Simulation summary

Formula	Space group	System	Method	Result
InP	F-43m	ordered Sb-for-P substitution (1 per 8 P sites), electrically neutral F-43m cell of In8P7Sb, shear loading along [11-2] on (111), fully relaxed apart from the imposed shear	DFT-r2SCAN	volume change (at 21% shear strain) -1.4 %; volume change (at 24.5% shear strain) -2.0 %; volume change (at 28% shear strain) -2.7 %; volume change (at 29.8% shear strain) -3.1 %; volume change (at 31.5% shear strain) -3.6 %; volume change (at 33.2% shear strain) -4.3 %
bare Ge(100), with buckled dimers (p(2×2))	-	O atom (bonded to H and C) of intact adsorbed CF3COOH, coverage 0.78 per nm²	r²SCAN+rVV10	bond length O-H 0.97 Å; bond length O-C 1.40 Å; height above the adsorbate-free surface's top heavy atom 1.7 Å